Simulation summary

Formula & System & Theory & Remark & ⁷¹Ga QCC (C_Q) [MHz] & η$_Q$ \\
\hline
amorphous InGaZnO$_4$ & Ga atom (with a share of the trapped electrons; neighbours O at 1.88, 1.93 and 1.97 Å; nearest metal Ga at 3.12 Å; 1.76 Å from the defect) at an O vacancy (charge 0; the missing O was bonded to 1 In and 3 Ga; nearest metals Ga at 1.8 Å, Ga at 2.3 Å, Ga at 2.3 Å, In at 2.4 Å and Ga at 3.6 Å) & LAK on r²SCAN geometries & such values missed their lab check; a learned potential made the glass; it may ionize in a larger cell & 11.7 & 0.59 \\